PtNiVSi3 in I212121 was studied in r²SCAN (remark: doubtful: the reference from which the result counts may be unsound), where its energy of mixing from VNi2Si3 and VPt2Si3 in the P-4m2 structure equals 8.218 meV/atom.

Within HSEsol, a (110)-oriented surface of Cu2ScMg in Fm-3m (8.9 Å thin film) is found to have a calculated band gap of 0.00 eV.

A neutral vacancy on the oxygen sublattice (V_O) (site 2 of 3) in α-EuB3O6 (40-atom cell, chemical potentials of the pure elements) was studied in PBEsol, where its formation energy equals 1.64 eV.

Copper replacing palladium (Cu_Pd) (12-fold site) in InPd5Ge in P4/mmm (on 1 of 20 sublattice sites) was studied in PBEsol, where its substitution energy equals 0.31 eV.

Within HSE06, Pt5Ga3 in Pbam is found to have a formation energy of -0.75 eV/atom.

Within PBEsol, the (100) surface of MgMnP in P4/nmm (7.4 Å film) is found to have a density of states within about 0.2 eV of the Fermi level of 0.591 states/eV per atom, a spin polarisation near the Fermi level of 11.47 % and a largest spin moment on one atom of 2.300 μB.

A sheet of ScSiTe3 in P-31m (number of layers: 1) was studied in r²SCAN+D3(BJ), where its formation energy equals -0.73 eV/atom.

Palladium replacing gold (Pd_Au) in AlCuAu in Ama2 (on 1 of 12 sublattice sites) was studied in HSE12s, where its density of states within about 0.4 eV of the Fermi level equals 0.220 states/eV per atom.

Silver replacing palladium (Ag_Pd) (11-fold site) in hexagonal Pd2Ge in P-62m (doped with 8.33% silver) was studied in r²SCAN, where its density of states within about 0.4 eV of the Fermi level equals 0.186 states/eV per atom.

Within HSE06, a (100) film of Ni2CoTa (ca. 7 Å thick, outermost cobalt exchanged for ruthenium) is found to have a work function of 4.53 eV.

Within rMS-RPBEl, a (110)-oriented surface of CrTi2Zr2N5 in I4/mmm (8.7 Å thin film) (remark: doubtful: it includes the strain energy of another functional's geometry) is found to have a surface energy of 1.06 J/m2.

Within PET-OMat-S (machine-learned potential), MnLiKCl6 in P312 is found to have a shear modulus (Hill average) of 6.48 GPa, a Young's modulus (Hill average) of 16.81 GPa, an elastic constant C11 of 25.24 GPa, an elastic constant C12 of 10.29 GPa, an elastic constant C13 of 8.48 GPa and an elastic constant C33 of 20.11 GPa.

The (010) surface of Ge3Se4 in C2/m (5.6 Å film) was studied in r²SCAN+SOC (remark: doubtful: it includes the strain energy of another functional's geometry), where its surface energy equals 0.37 J/m2.

Within HSE12s, a (10-11) film of CoNi2Al2 (about 9 Å thick (on the ordered crystal's own axes), with Si for the outermost Al) is found to have a calculated band gap of 0.00 eV.

Within PBEsol, zirconium replacing hafnium (Zr_Hf) in V2TaHfGe2 in P4mm (on 1 of 4 sublattice sites) is found to have a density of states within about 0.4 eV of the Fermi level of 0.488 states/eV per atom.

Sodium replacing molybdenum (Na_Mo) in MoVO5 in P4/n (on 1 of 4 sublattice sites) was studied in OFR2 (remark: doubtful: it includes the strain energy of another functional's geometry), where its substitution energy equals 3.81 eV.

Within vdW-DF3-opt2, antimony replacing tin (Sb_Sn) (site 3 of 3) in ordered Sn0.375Ge0.625 in Cm (on 1 of 12 sublattice sites) (remark: doubtful: it includes the strain energy of another functional's geometry) is found to have a substitution energy of 0.45 eV.

Within r²SCAN, Rb2PtH6 in Fm-3m is found to have a volume of 17.0 Å³/atom.

Mg7Ga4 in P-6m2 was studied in r²SCAN, where its lattice constant a equals 8.860 Å and its lattice constant c equals 3.238 Å.

Within SOGGA, a (11-20)-oriented surface of Cu3NiCo in R3m (6.2 Å thin film) (remark: doubtful: it includes the strain energy of another functional's geometry) is found to have a surface energy of 2.40 J/m2.

Within LDA, Sn2Se3 in Pnma (remark: doubtful: it includes the strain energy of another functional's geometry) is found to have a formation energy of -0.38 eV/atom.

TaZrHfTe4Se2 in Cm was studied in LDA (remark: doubtful: it includes the strain energy of another functional's geometry), where its energy of mixing from HfZrTaTe6 and HfZrTaSe6 in the Cm structure equals -0.353 meV/atom.

Within N12-SX, the (110) surface of CdS in P42/mnm (17.5 Å film) is found to have a calculated band gap of 0.17 eV. In the lab, bulk CdS (P63mc) shows a band gap of 2.4 eV (295 K).

A neutral vacancy on the nickel sublattice (V_Ni) in NiTi2ZrSi4 in Pm (calculated in a cell of 32 atoms) was studied in vdW-DF2, where its density of states within about 0.4 eV of the Fermi level equals 0.573 states/eV per atom.

Within r²SCAN+SOC, the (10-11) surface of PdAu2Zn2 in R-3m (10.8 Å film) (remark: doubtful: it includes the strain energy of another functional's geometry) is found to have a surface energy of 1.33 J/m2.

Within r²SCAN+rVV10, a neutral vacancy on the calcium sublattice (V_Ca) in SnZn4Au3Ca2 in P-4m2 (calculated in a cell of 30 atoms) is found to have a density of states within about 0.4 eV of the Fermi level of 0.372 states/eV per atom.

Within r²SCAN, a neutral vacancy on the oxygen sublattice (V_O) (site 2 of 3) in NbAl2KO6 in C2/c (40-atom cell, chemical potentials of the pure elements) is found to have a formation energy of 6.75 eV.

Within SOGGA, a neutral W vacancy in NbWCrMn in F-43m (32-atom cell) is found to have a density of states within about 0.4 eV of the Fermi level of 0.772 states/eV per atom, a net spin moment of the cell of 0.006 μB and a largest spin moment on one atom of 0.001 μB.

Zn2OSe in I-42d was studied in r²SCAN, where its formation energy equals -1.15 eV/atom.

Within HSEsol, a (11-20)-oriented surface of NaICl2 in P63/mmc (10.9 Å thin film) (remark: doubtful: it includes the strain energy of another functional's geometry) is found to have a surface energy of 0.10 J/m2.

A neutral vacancy on the lanthanum sublattice (V_La) in In4IrLa in Pmma (calculated in a cell of 24 atoms) was studied in r²SCAN, where its mean outward shift of the defect site's first shell of neighbours equals -0.061 Å and its largest shift of a host atom equals 0.123 Å.

A (010)-oriented surface of Sn4Zn in Ccce (11.8 Å thin film) was studied in WC (remark: doubtful), where its density of states within about 0.2 eV of the Fermi level equals 0.398 states/eV per atom.